OH-terminated amorphous SiO2 (4.1 OH nm⁻²), reaction O-H* + GeH4 → O-GeH3* + H2, supercell area 1.45 nm², p_gas = 10 Pa; transition-state theory on HSE06-D3(BJ)//r2SCAN+rVV10 (remark: not checked against measurements; one patch of a glass that a learned potential made; the slab has a lower form); decadic logarithm of the rate constant for release of the gaseous product from the surface in s⁻¹ at 250 °C 12.8